Simulation summary

Compound & System & Functional & Remark & Result \\
\hline
cluster of 2 zinc atoms on the otherwise adsorbate-free (110) face of rutile TiO2 & not reacted with the substrate & GGA-PBEsol & the same calculation in r2SCAN+rVV10 missed its lab check; depends on the slab's thickness & energy of the heaped or upright form less the flat-lying form 0.62 eV \\
hydroxylated α-cristobalite SiO2(101) (single silanols, 4.9 OH/nm²) & O atom (in Cl3HOV; bonded to H and V; donating an H bond to O) of the adsorbed product of the step O-H* + VOCl3 → O-VCl3(OH)*, θ = 0.61 nm⁻² & r2SCAN ΔSCF on r2SCAN+rVV10 geometries & its lab check passed, but had no case like this; the product may have lower forms & core-level O 1s binding energy (from the vacuum level of the adsorbate-free surface, calibrated to one measured line) 537.70 eV; core-level O 1s binding-energy shift (relative to the substrate's own line) -0.28 eV; initial-state part of the O 1s shift (relative to the substrate's own line) 1.16 eV; final-state (screening) part of the O 1s shift (relative to the substrate's own line) -1.44 eV \\
initially bare α-Al2O3(0001), after replacing 7.3 O per nm² by S & 1.37 nm^2 surface supercell & r2SCAN+rVV10 & a rebuilt layer, which a real surface needn't reach & mean Bader charge before the modification (surface Al bonded to 1 S of the added atoms) 2.59 e; mean Bader charge after the modification (surface Al bonded to 1 S of the added atoms) 2.54 e; mean length of the intact back bonds to O before the modification (surface Al bonded to 1 S of the added atoms) 1.875 Å; mean length of the intact back bonds to O after the modification (surface Al bonded to 1 S of the added atoms) 1.832 Å \\
transfer of one chlorine atom from AlCl3* to the surface, leaving AlCl2*, on F-modified RhAl(110) (Al/Rh-terminated, 11.9 preadsorbed F/nm²) & cell cross-section 1.01 nm^2 & harmonic transition-state theory on r2SCAN+rVV10//rev-vdW-DF2 & the same calculation in rev-vdW-DF2 missed its lab check on clean surfaces' barriers; the surface itself rearranges; the layer rearranges into a lower form than its reference; an adsorbed state may be short-lived; it may split as it lands; counts from the reactant's rearranged layer; may include a further rebuilding of the surface; may be too fast, as any rise to the separated fragments isn't counted & log10 of the forward rate constant in s⁻¹ (200 °C) 12.1; log10 of the forward rate constant in s⁻¹ (300 °C) 12.2; log10 of the forward rate constant in s⁻¹ (400 °C) 12.3 \\
chlorinated monoclinic HfO2(-111), with 9.2 Cl per nm² & reaction Hf* + 4 Cl* + 2 NH3(g) → Hf vacancy + HfCl2(NH2)2(g) + 2 HCl(g) at a top Hf atom (originally bonded to 4 O and 3 Cl), 1.31 nm² cell & rev-vdW-DF2//r2SCAN+rVV10 & r2SCAN+rVV10 missed its lab check on which materials etch; includes the strain of a crowded layer; may include a rearrangement of the surface & overall reaction energy per atom removed 2.62 eV \\
Ir(111), with a quarter layer of O in fcc hollows (2×2) & band of the skeletal bend at CH bonded to two C and Ru (mixed with the antisymmetric Ru-C stretch of CH bonded to two C and Ru; skeletal bend at C bonded to two C, Ir and Ru; the lower in wavenumber of 2 such; 4 modes per cell) at the reacting site after the step RuCp2 → C10H9Ru* + H* (RuCp2 dissociates at a C-H bond of a ring), 1.0 nm² cell & r2SCAN+rVV10 & not checked against measurements; the product may have lower forms & infrared intensity (per cell, field normal to the surface) 3.2 km/mol \\
hydrolysis of the Si–Ge bond in the SiGe cluster model SiF3-Ge(GeH3)3 by H2O in aqueous solution & microsolvated by 3 additional waters, in pure water, associative channel & ωB97M-V/C-PCM//B3LYP-D4 & this method missed its lab check; ωB97M-V's barriers for Ge and SiGe are far above those from measured etch rates & Gibbs energy barrier at 25 °C (largest rise from the reactants or any minimum reached first) 88.5 kJ/mol; log10 of the Eyring rate per bond in s⁻¹ (25 °C, in pure water) -2.7 \\
polar orthorhombic HfO2 with Ce substituting for 12.5% of the cations & film orientation (111), biaxial strain +2%, one Hf28Ce4O64 SQS, switching path: uniform, via Pbcm, oxygen through the cation planes & r2SCAN+rVV10 & - & volume per cation site (at the transition state) 34.28 Å³; calculated band gap (at the transition state) 2.11 eV \\